- BaCuSi [P213], (110) surface: r2SCAN work function 2.00 eV
- InMgBaLiSe4 [I-4]: r2SCAN magnetic moment 0.00 μB per atom
- PtZr3 [Pm-3n]: r2SCAN volume 20.1 Å³ per atom
- Lu4O2NH5 [P-42m]: HSE06 calculated band gap 3.51 eV
- brannerite-type thorium titanate: r2SCAN+rVV10 calculated band gap 3.44 eV
- Ce4BaO6 [Cmcm]: r2SCAN calculated band gap 0.00 eV
- Ca4Sb2Se3Cl2 [R-3m]: optB86b-vdW magnetic moment 0.00 μB per atom
- La5Se7 [C2/m]: r2SCAN shear modulus 26 GPa, Young's modulus 67 GPa